First-principles data

[DFT-HSE06] interstitial H in amorphous In-Y oxide (In:Y = 5:1) (remark: a learned potential made the glass; not checked against measurements; the RPA puts such levels lower in energy; some of its traps are shallow in r2SCAN, and may ionise in a larger cell): standard deviation of the (+1/-1) charge transition level over sites = 0.20 eV, transition energy E(+1/-1), standard deviation over sites, after any downhill jump in each charge state = 0.20 eV